First-principles data

crystal & functional & remark & forward activation barrier from the adsorbed reactant [eV] \\
\hline
the reaction CCHC(C)O* → CCC(C)O* + H* on Mo(110) & r²SCAN+rVV10//rev-vdW-DF2 & the same calculation in rev-vdW-DF2 missed its lab check & 0.98 \\